Computed values

The (Ca_{Al}–Mg_{Al}) defect complex in w-AlN (charge 0, spin 1, about Cs symmetry, nucleus: Al with 4 N at 1.87 to 1.88 Å, 4.86 Å from the atom with the most spin, mean of 2 alike) was studied in HSE06 (remark: the ground state is unsure), where its aluminum-27 nuclear quadrupole coupling eQV_zz/h equals 4.29 MHz, its EFG asymmetry (V_xx − V_yy)/V_zz equals 0.02, its atomic spin population (Voronoi partitioning) equals -0.002 electrons, its s-orbital spin population in the atom's PAW sphere equals -0.003 electrons, its site-projected net spin of p character (PAW sphere) equals -0.006 electrons and its N_d↑ − N_d↓ in the atom's PAW sphere equals 0.004 electrons.
Within DD-PBE0 on HSE06 geometries, Taᵢ in sapphire (Al₂O₃) (charge 0, spin 1/2, about C1 symmetry, nucleus: Al with 5 O at 1.78 to 2.06 Å, 2.31 Å from the atom with the most spin) is found to have an aluminum-27 nuclear quadrupole coupling eQV_zz/h of -11.9 MHz and an atomic spin population (Voronoi partitioning) of 0.015 electrons.